Calculated properties

| crystal | symmetry | case | functional | result |
|---|---|---|---|---|
| (010)-oriented orthorhombic ordered TaAs0.5P0.5 surface | Imm2, No. 44 | slab thickness = 10.2 Å | PBEsol | average distance from each atom to its closest neighbor 2.513 Å; height difference between the highest and lowest nuclei in the film 8.844 Å; minimum atomic pair distance r_min 2.459 Å |
| (100)-oriented monoclinic Pb4SSe2Te surface | C2/m, No. 12 | slab thickness = 21.3 Å | PBEsol | average distance from each atom to its closest neighbor 2.900 Å; height difference between the highest and lowest nuclei in the film 20.98 Å; minimum atomic pair distance r_min 2.710 Å |
| Ba2LaNbO6 | C2/m | (010) surface, 6.1 Å film | PBEsol | average distance from each atom to its closest neighbor 2.126 Å; height difference between the highest and lowest nuclei in the film 4.897 Å; minimum atomic pair distance r_min 1.834 Å |
| (11-20)-oriented rhombohedral In4NP2As surface | R3m, No. 160 | slab thickness = 10.2 Å | PBE | average distance from each atom to its closest neighbor 2.420 Å; height difference between the highest and lowest nuclei in the film 9.161 Å; minimum atomic pair distance r_min 2.091 Å |
| (11-20)-oriented trigonal ordered InAs0.5Sb0.5 surface | P3m1, No. 156 | slab thickness = 9.0 Å | PBE | average distance from each atom to its closest neighbor 2.700 Å; height difference between the highest and lowest nuclei in the film 7.670 Å; minimum atomic pair distance r_min 2.631 Å |
| (100)-oriented orthorhombic InGa2Al2P5 surface | Imm2, No. 44 | slab thickness = 3.9 Å | PBEsol | average distance from each atom to its closest neighbor 2.312 Å; height difference between the highest and lowest nuclei in the film 3.740 Å; minimum atomic pair distance r_min 2.278 Å |
| (100)-oriented tetragonal YB4 surface | P4/mbm, No. 127 | slab thickness = 14.2 Å | PBE | average distance from each atom to its closest neighbor 1.880 Å; height difference between the highest and lowest nuclei in the film 13.17 Å; minimum atomic pair distance r_min 1.629 Å |
| (11-20)-oriented rhombohedral CoNiSi4 surface | R-3m, No. 166 | slab thickness = 7.6 Å | PBE | average distance from each atom to its closest neighbor 2.327 Å; height difference between the highest and lowest nuclei in the film 5.844 Å; minimum atomic pair distance r_min 2.300 Å |
| (100)-oriented monoclinic NbReSi4 surface | C2/m, No. 12 | slab thickness = 7.9 Å | PBE | average distance from each atom to its closest neighbor 2.549 Å; height difference between the highest and lowest nuclei in the film 6.701 Å; minimum atomic pair distance r_min 2.490 Å |
| IrCoAl2 | Fm-3m | (110) surface, 8.3 Å film | PBEsol | average distance from each atom to its closest neighbor 2.480 Å; height difference between the highest and lowest nuclei in the film 6.395 Å; minimum atomic pair distance r_min 2.430 Å |
| (001)-oriented orthorhombic AgAs2 surface | Pnnm, No. 58 | slab thickness = 6.8 Å | PBE | average distance from each atom to its closest neighbor 2.528 Å; height difference between the highest and lowest nuclei in the film 4.561 Å; minimum atomic pair distance r_min 2.454 Å |
| (110)-oriented tetragonal TiNbRu2 surface | P4/mmm, No. 123 | slab thickness = 6.5 Å | PBEsol | average distance from each atom to its closest neighbor 2.623 Å; height difference between the highest and lowest nuclei in the film 4.519 Å; minimum atomic pair distance r_min 2.567 Å |
| (010)-oriented monoclinic CoFe surface | P21/m, No. 11 | slab thickness = 6.0 Å | PBE | average distance from each atom to its closest neighbor 2.408 Å; height difference between the highest and lowest nuclei in the film 4.022 Å; minimum atomic pair distance r_min 2.384 Å |
| (001)-oriented cubic TaSTe surface | F-43m, No. 216 | slab thickness = 10.6 Å | PBE | average distance from each atom to its closest neighbor 2.549 Å; height difference between the highest and lowest nuclei in the film 9.332 Å; minimum atomic pair distance r_min 2.359 Å |
| NbAl5 | P6322 | (10-10) surface, 8.7 Å film | PBE | average distance from each atom to its closest neighbor 2.731 Å; height difference between the highest and lowest nuclei in the film 7.132 Å; minimum atomic pair distance r_min 2.695 Å |
| monoclinic InSe | C2/m | sheet, 3 layers | PBE+D3(BJ) | average distance from each atom to its closest neighbor 2.690 Å; thickness d from the bottommost to the topmost atom 12.18 Å; average layer-to-layer distance 4.460 Å |